RbNiBr3 (P63/mmc), (11-20) surface, 10.9 Å film / hybrid DFT (HSE06) (remark: not the ground state) / electron affinity (EA): 3.74 eV
Cl5 Cs2 Ir1 O1 (Cmcm), (001)-oriented surface, thickness t = 12.9 Å / DFT (PBEsol) / electron affinity (EA): 5.28 eV
Ag2 Ge1 S2 Te1 (Imm2), (010)-oriented surface, thickness t = 11.9 Å / vdW-DF2 / electron affinity (EA): 5.13 eV
hashemite (BaCrO$_{4}$), (100)-oriented surface, thickness t = 13.5 Å / rMS-RPBEl / electron affinity (EA): 2.67 eV
Ge1 Sb4 Sn1 Te8 (C2/m), sheet, 1 monolayer / rev-vdW-DF2 / electron affinity (EA): 4.38 eV
Li2 O3 Zr1 (Cmmm), (010)-oriented surface, thickness t = 4.7 Å / DFT (r2SCAN) / electron affinity (EA): 1.93 eV
Al2 As2 Ga1 P1 (Imm2), (010)-oriented surface, thickness t = 11.9 Å / DFT (LDA) / electron affinity (EA): 4.39 eV
Ag1 Al1 Hg2 S4 (I$\bar{4}$2m), (100)-oriented surface, thickness t = 14.4 Å / DFT (PBEsol) / electron affinity (EA): 5.21 eV
KCO$_{2}$H (Cmcm), (010)-oriented surface, thickness t = 10.2 Å / HLE17 / electron affinity (EA): 3.20 eV
Cd1 Hg1 Te2, sheet / vdW-DF2 / electron affinity (EA): 4.27 eV
At1 Tl1 (Fm$\bar{3}$m), (001)-oriented surface, thickness t = 14.0 Å / DFT (PBEsol) / electron affinity (EA): 3.32 eV
SrCrMn2F8 (Cmmm), (100) surface, 10.5 Å film / DFT (r2SCAN) (remark: not the ground state) / electron affinity (EA): 3.02 eV
InAl2P2As (P63mc), (10-10) surface, 10.4 Å film / hybrid DFT (HSE06) / electron affinity (EA): 3.71 eV
HfNH (F-43m), (110) surface, 7.0 Å film / DFT (r2SCAN) / electron affinity (EA): 2.35 eV
Br3 Cs1 (Pnma), (010)-oriented surface, thickness t = 16.4 Å / PBEsol+D3 / electron affinity (EA): 3.86 eV
Ac1 O1 P1 Zn1 (P4/nmm), (100)-oriented surface, thickness t = 14.3 Å / mBEEF / electron affinity (EA): 2.65 eV
Zn3S2Se (Cmc21), (110) surface, 11.3 Å film / vdW-DF2 / electron affinity (EA): 4.25 eV
Al1 In2 P3 (Cmc2$_{1}$), (110)-oriented surface, thickness t = 11.9 Å / HSE12 / electron affinity (EA): 3.38 eV
Al1 As4 B1 Ga2 (R3m), (11$\bar{2}$0)-oriented surface, thickness t = 5.8 Å / hybrid DFT (HSE06) / electron affinity (EA): 4.34 eV
CdTe (P42/mnm), (100) surface, 11.9 Å film / hybrid DFT (HSE06) / electron affinity (EA): 3.76 eV [measured: CdTe (zinc blende, F-43m): electron affinity = 4.28 eV (300 K)]
Pb4STe3 (C2/m), (100) surface, 21.8 Å film / DFT (r2SCAN) / electron affinity (EA): 4.19 eV
Ga2 N5 Sc3 (Immm), (010)-oriented surface, thickness t = 8.9 Å / hybrid DFT (HSE06) / electron affinity (EA): 2.58 eV
As2 Hf1 Mg1 (R$\bar{3}$m), (10$\bar{1}$0)-oriented surface, thickness t = 5.5 Å / DFT (LDA) / electron affinity (EA): 4.21 eV
InGa4P2As3 (I-4m2), (100) surface, 8.0 Å film / r²SCAN+D4 / electron affinity (EA): 3.95 eV